First-principles data

formula	symmetry	system	method	remark	principal component of A(¹⁷O) with the smallest absolute value [MHz]	oxygen-17 hyperfine interaction tensor eigenvalue with the middle absolute value [MHz]	largest-magnitude principal value of the ¹⁷O hyperfine tensor [MHz]	core-polarisation term of the isotropic ¹⁷O HFCC [MHz]
alpha-quartz SiO2	-	vacancy–tin defect pair (v_O–Sn_Si), charge -1, spin 1/2, about C1 symmetry, nucleus: O with 2 Si at 1.61 to 1.63 Å, 3.76 Å from the atom with the most spin	HSE06	-	-45.4	-46.4	-72.0	6.01
monoclinic HfO2	P21/c	P on O's site, charge +2, spin 1/2, on the O site with 3 Hf at a mean 2.08 Å, about C1 symmetry, nucleus: O with 3 Hf at 2.07 to 2.17 Å and 1 P at 2.36 Å, 2.36 Å from the atom with the most spin	HSE06	this charge is never the stable one	-11.3	-11.9	-38.2	6.89
α-Al2O3	R-3c	vacancy–fluorine defect pair (v_Al–F_O), charge 0, spin 1, about C1 symmetry, nucleus: O with 4 Al at 1.86 to 2.07 Å, 2.28 Å from the atom with the most spin	HSE06	-	-4.93	-5.04	-41.8	10.0